Q: What does r2SCAN, from the optical spectrum give for F1 O7 Sn4 (Imm2)?
A: The free-carrier plasma energy is 3.35 eV.

Task: estimate the r2SCAN, from the optical spectrum result for Mg1 Nb1 O3 (R3c).
Answer: free-carrier plasma energy 1.56 eV

Q: What does r2SCAN, from the optical spectrum give for Ge2 Se3 (R$\bar{3}$m)?
A: The free-carrier plasma energy is 4.06 eV.

Task: estimate the r2SCAN, from the optical spectrum result for Ir4 Rh1 (R$\bar{3}$m) (wavelength: 633, thickness: 10).
Answer: free-carrier plasma energy 9.89 eV

Q: What does r2SCAN, from the optical spectrum give for Au3 In2 La1 (P6$_3$/mmc)?
A: The free-carrier plasma energy is 4.46 eV.

Q: What does r2SCAN, from the optical spectrum give for Ac4 As1 S3 (I4/mmm)?
A: The free-carrier plasma energy is 5.03 eV.

Task: estimate the r2SCAN, from the optical spectrum result for Pa2Fe3Co (Cm).
Answer: free-carrier plasma energy 1.85 eV

Task: estimate the r2SCAN, from the optical spectrum result for Al3CrZr24N32 (I4/mmm).
Answer: free-carrier plasma energy 4.94 eV